Calculated properties

Crystal & Space group & System & Method & Remark & Result \\
\hline
Pd & Fm-3m & slip by 1/6[11-2] on (111), under 2% compressive biaxial strain in the plane & r2SCAN meta-GGA & not checked against measurements & unstable stacking-fault energy, relaxed only along the normal 194 mJ/m²; normalized displacement at the GSFE curve maximum, with atoms relaxed only normal to the fault plane 0.6; ideal shear strength (atoms relaxed only normal to the slip plane) 3.27 GPa; GSFE at full slip (normal relaxation only) 135 mJ/m² \\
BN & F-43m & slip by 1/6[11-2] on (111), in the glide set, under 2% compressive biaxial strain in the plane & HSE06 on r2SCAN geometries & not checked against measurements & unstable stacking-fault energy, relaxed only along the normal 4274 mJ/m²; GSFE at full slip (normal relaxation only) 154 mJ/m² \\